Computed values

According to HSE06, CsRb2TcO4 [No. 121] (remark: doubtful: the cells may be in different spin or electronic states, so their differences needn't come from the stated change) has a cell volume per atom of 22 Å^3/atom.
At the optPBE-vdW level, MoSnSSe3 [Cm] (on the lattice of HfSnSSe3) shows a theoretical energy band gap of 0.0 eV.
According to PET-OMat-S (machine-learned potential), TiNi2Al [P4/mmm] has a cell volume per atom of 13 Å^3/atom.
At the HISS level, YPt4Ag [No. 216] shows a theoretical energy band gap of 0.0 eV.
At the HSE06 level, Cd3Hg3SSe5 [No. 8] shows a mean distance d_avg of the 4 nearest atoms from the Hg site of 2.669 angstrom.
At the r2SCAN level, Zn2VSe4 [No. 82] (-1.2% biaxial strain in the (001) plane) shows a near-Fermi-level density of states (DOS, window half-width ≈ 0.2 eV) of 0.346 states/eV per atom, a spin polarization near the Fermi level of 100 %, a maximum spin magnetic moment on a single atom of 1.246 μ_B, a strain energy Es of 1.325 meV/atom and an average in-plane normal stress (+ tensile, − compressive) of -0.650 GPa.
According to LDA, C4H8N2O2Se [P-1] (+3% uniaxial strain along [010]) (remark: doubtful) has an electron effective mass of 3.47 m0.
According to r2SCAN, Ba2FeF6 [No. 139] (spins alternating (110) planes) has a density of 5.397 g/cm^3 and a mean nearest-neighbour distance of 2.269 angstrom.
At the PET-OMAD-S (machine-learned potential) level, W2Pt2AlCu [No. 11] (-2% biaxial strain in the (001) plane) shows a cell volume per atom of 14 Å^3/atom.
According to MACE-MPA-0 (machine-learned potential), Y2Ni3MnGe4 [No. 115] has a cell volume per atom of 17 Å^3/atom.
According to r2SCAN, Ta4Fe5Ge [No. 123] (on the lattice of V4Fe5Ge) has a mean nearest-neighbour distance of 2.523 angstrom and a mean distance d_avg of the 8 nearest atoms from the Ta site of 2.556 angstrom.
According to MACE-MPA-0 (machine-learned potential), CoPtNi5 [No. 160] has a bulk modulus K of 212 GPa.